Calculated properties

r2SCAN+rVV10 gives Nb(111) deposited on Nb₅N₆(0001), coincidence cell 2 a work of separation per unit area of 3.71 J/m2, a shortest interatomic distance across the interface of 2.10 angstrom and a contact potential of 0.148 eV. r2SCAN+rVV10 predicts that AlN(11-20) deposited on YScO₃(110) has a work of separation per unit area of 2.69 J/m2, a shortest interatomic distance across the interface of 1.76 angstrom and an interface dipole of 2.02 eV. r2SCAN+rVV10 predicts that MgCN₂(01-12) deposited on KCl(100) has a work of separation per unit area of 0.267 J/m2, a shortest interatomic distance across the interface of 2.77 angstrom and an interface dipole of 0.662 eV. r2SCAN+rVV10 gives HfB₁₂(100) deposited on Al(100) a work of separation per unit area of 3.01 J/m2, a shortest interatomic distance across the interface of 2.14 angstrom and a contact potential of 0.223 eV. r2SCAN+rVV10 predicts that InGaSb₂(100) [zincblende (110)] deposited on GaAs(110) has a work of separation per unit area of 0.704 J/m2, a shortest interatomic distance across the interface of 2.39 angstrom and an interface dipole of -0.410 eV. r2SCAN+rVV10 predicts that CdCN₂(01-12) deposited on RuP₂(010) has a work of separation per unit area of 1.15 J/m2, a shortest interatomic distance across the interface of 2.38 angstrom and an interface dipole of -0.872 eV. r2SCAN+rVV10 gives CdSnP₂(110) deposited on RbNdSe₂(10-11) a work of separation per unit area of 0.431 J/m2, a shortest interatomic distance across the interface of 2.62 angstrom and an interface dipole of 1.83 eV. r2SCAN+rVV10 gives Ta₂O₅(110) deposited on MgGeAs₂(101) a work of separation per unit area of 1.28 J/m2, a shortest interatomic distance across the interface of 1.97 angstrom and an interface dipole of -0.729 eV. r2SCAN+rVV10 gives Sr₃P₂O₈(0001) deposited on hexagonal GaN(10-10) a work of separation per unit area of 0.829 J/m2, a shortest interatomic distance across the interface of 2.09 angstrom and an interface dipole of -2.82 eV. r2SCAN+rVV10 gives PtS₂(0001) deposited on cubic CsPbBr₃(100) a work of separation per unit area of 0.301 J/m2, a shortest interatomic distance across the interface of 3.30 angstrom and an interface dipole of -0.0353 eV. r2SCAN+rVV10 predicts that HfIr₃(100) deposited on CdZnTe₂(001) [zincblende (100)] (remark: this method failed a lab check: work of separation) has a work of separation per unit area of 2.53 J/m2. r2SCAN+rVV10 gives TmTl(110) deposited on Ca₃PN(110) (remark: this method failed a lab check: work of separation) a work of separation per unit area of 1.28 J/m2. r2SCAN+rVV10 gives NbSi₂(0001) deposited on CsICl₂(01-12) (remark: this method failed a lab check: work of separation) a work of separation per unit area of 1.26 J/m2. r2SCAN+rVV10 gives P63/mmc Ti2AlC(0001) on P4/nmm NdOBr(001) (remark: this method failed a lab check: work of separation) a work of separation per unit area of 1.03 J/m2. r2SCAN+rVV10 predicts that TaSb₂(001) deposited on MgGeN₂(010) (remark: this method failed a lab check: work of separation) has a work of separation per unit area of 2.58 J/m2. r2SCAN+rVV10 gives Fm-3m Mg2Ge(111) on Fd-3m Si(110), fit 3 a work of separation per unit area of 1.06 J/m2, a shortest interatomic distance across the interface of 2.56 angstrom and an interface dipole of -2.14 eV. r2SCAN+rVV10 predicts that I41/amd GdVO4(110) on P-31m SrSb2O6(11-20) has a work of separation per unit area of 1.70 J/m2, a shortest interatomic distance across the interface of 2.06 angstrom and an interface dipole of 0.0405 eV. r2SCAN+rVV10 predicts that Ag₄SiO₄(110) deposited on rhombohedral Al₂O₃(01-12) has a work of separation per unit area of 1.34 J/m2, a shortest interatomic distance across the interface of 1.86 angstrom and an interface dipole of -1.37 eV. r2SCAN+rVV10 gives V(110) deposited on V₂AlC(0001) a work of separation per unit area of 5.58 J/m2, a shortest interatomic distance across the interface of 2.41 angstrom and a contact potential of 0.216 eV. r2SCAN+rVV10 gives MgB₂(10-11) deposited on VB(010) a work of separation per unit area of 4.36 J/m2, a shortest interatomic distance across the interface of 1.80 angstrom and a contact potential of -0.364 eV. r2SCAN+rVV10 predicts that PbS(100) deposited on AgBr(100) has a work of separation per unit area of 0.743 J/m2, a shortest interatomic distance across the interface of 2.64 angstrom and an interface dipole of -1.09 eV. r2SCAN+rVV10 predicts that P-3m1 Sb2Te(0001) on I4/mmm VNi3(112) has a work of separation per unit area of 1.85 J/m2, a shortest interatomic distance across the interface of 2.51 angstrom and a contact potential of -0.875 eV. r2SCAN+rVV10 predicts that Bi₃Se₄(0001) deposited on hexagonal C(0001) has a work of separation per unit area of 0.289 J/m2, a shortest interatomic distance across the interface of 3.70 angstrom and a contact potential of 0.307 eV. r2SCAN+rVV10 predicts that Fm-3m PbS(110) on Pnma CaTiO3(100) has a work of separation per unit area of 0.548 J/m2, a shortest interatomic distance across the interface of 2.39 angstrom and an interface dipole of -0.147 eV. r2SCAN+rVV10 predicts that TaSi₂(10-11) deposited on Y₂BiO₂(001), coincidence cell 2 has a work of separation per unit area of 2.57 J/m2, a shortest interatomic distance across the interface of 2.89 angstrom and a contact potential of 0.954 eV. r2SCAN+rVV10 gives the interface between Zn(0001) and Ta₂O₅(110) (B-type pentoxide structure) (remark: this method failed a lab check: a work of adhesion's change between two substrates) an interface separation energy of 0.770 J/m2, a work of adhesion Wad (at most 2γ_metal) of 0.767 J/m2 and a contact angle θ of 70.8 deg. r2SCAN+rVV10 gives the Ni(OH)₂ homobilayer a separation energy per unit area of 0.632 J/m2, an interlayer shear force constant per unit area of 87.6 GPa/nm and a spacing between the closest atomic planes of the two layers of 0.528 angstrom. r2SCAN+rVV10 predicts that Ia-3 Tm2O3(110) on P21/m HfS3(001) has a work of separation per unit area of 0.541 J/m2, a shortest interatomic distance across the interface of 2.95 angstrom and an interface dipole of 0.0445 eV. r2SCAN+rVV10 gives TiAl(001) deposited on CaF₂(111) (remark: this method failed a lab check: work of separation) a work of separation per unit area of 0.914 J/m2. r2SCAN+rVV10 gives Pb(100) deposited on SnO₂(100) (remark: this method failed a lab check: work of separation) a work of separation per unit area of 0.765 J/m2. r2SCAN+rVV10 gives P63/mmc Nb2AlC(0001) on Fm-3m TaN(100) a work of separation per unit area of 3.80 J/m2, a shortest interatomic distance across the interface of 2.08 angstrom and a contact potential of 1.80 eV. r2SCAN+rVV10 predicts that I4/mmm NbGa3(101) on R-3m SrSn2As2(0001) has a work of separation per unit area of 1.44 J/m2, a shortest interatomic distance across the interface of 2.70 angstrom and a contact potential of 0.739 eV.